Computed values

With r2SCAN, we obtain for hexagonal Y$_{3}$PdIn$_{5}$ (P-62m, no. 189) an E$_{f}$ of -0.74 eV atom⁻¹.

With HSE06, we obtain for BaCaCdPBi (Cmc21) an E$_{f}$ of -0.94 eV atom⁻¹.

Calculations on monoclinic Hg$_{2}$ZnSeTe$_{2}$ (Cm, no. 8) with MS1 (remark: doubtful: it includes the strain energy of another functional's geometry) yield an E$_{f}$ of -0.31 eV atom⁻¹.

With PBEsol, we obtain for cubic Ta$_{4}$CoRu$_{7}$Al$_{4}$ (P-43m, no. 215) an E$_{f}$ of -0.67 eV atom⁻¹.

Calculations on monoclinic Cs$_{2}$CaZn$_{2}$Se$_{3}$S (Cm, no. 8) with PBEsol yield an E$_{f}$ of -1.22 eV atom⁻¹.

With PET-OMAD-S (machine-learned potential), we obtain for trigonal Ga$_{5}$AlN$_{3}$As$_{3}$ (P31m, no. 157) an E$_{f}$ of -0.20 eV atom⁻¹.

With r²SCAN+D4, we obtain for monoclinic BaSr$_{4}$O$_{5}$ (C2/m, no. 12) an E$_{f}$ of -2.96 eV atom⁻¹.

With MACE-MPA-0 (machine-learned potential), we obtain for CaGeO3 (I4/mcm) an E$_{f}$ of -2.37 eV atom⁻¹. Experimentally, CaGeO3 (triclinic, P-1) has a formation enthalpy of -1285.3 kJ/mol (298 K).

With r2SCAN, we obtain for hexagonal Sc$_{2}$TiZn$_{6}$ (P6/mmm, no. 191) an E$_{f}$ of -0.34 eV atom⁻¹.

Calculations on monoclinic La$_{2}$W$_{3}$O$_{12}$ (C2/c, no. 15) with HSE06 yield an E$_{f}$ of -2.69 eV atom⁻¹. In experiments on it, the formation enthalpy is -4540 kJ/mol, or -2.768 eV/atom.

Calculations on tetragonal TaNbIn (I4mm, no. 107) with N12 (remark: doubtful: it includes the strain energy of another functional's geometry) yield an E$_{f}$ of 0.05 eV atom⁻¹.

Calculations on orthorhombic Sc$_{2}$Co$_{3}$Au$_{4}$ (Fmmm, no. 69) with r2SCAN yield an E$_{f}$ of -0.45 eV atom⁻¹.

Calculations on tetragonal Au$_{8}$SiGeO$_{8}$ (P-4, no. 81) with WC (remark: doubtful: it includes the strain energy of another functional's geometry) yield an E$_{f}$ of -0.54 eV atom⁻¹.

With HSE06, we obtain for orthorhombic SrTaNO$_{2}$ (Ima2, no. 46) an E$_{f}$ of -2.53 eV atom⁻¹.

With LDA, we obtain for tetragonal ZrIn$_{2}$Al (I4/mmm, no. 139) (remark: doubtful: it includes the strain energy of another functional's geometry) an E$_{f}$ of -0.34 eV atom⁻¹.

Calculations on tetragonal Pd$_{3}$ZnIn$_{2}$ (P4/mmm, no. 123) with WC (remark: doubtful: it includes the strain energy of another functional's geometry) yield an E$_{f}$ of -0.53 eV atom⁻¹.